First-principles data

MgCdS2 in P3m1, Mn substituting for Cd (site 2 of 3), 1 in 9
functional: PBEsol
net spin magnetic moment per cell: 5 μB
maximum local spin moment: 4.141 μB

Na3Ca2TaO6 in Fddd, (001) surface, 9.8 Å film
functional: HSE06
valence band maximum below the vacuum level: 4.6 eV

Co2Cu5 in C2/m, No. 12
functional: r2SCAN+rVV10
density of states within about 0.2 eV of the Fermi energy: 0.501 states/eV per atom
spin polarization near EF: -42.44 %
maximum local spin moment: 1.881 μB

copper metasilicate in Pmma, No. 51
functional: rev-vdW-DF2
remark: not the ground state
formation energy: -2.0 eV/atom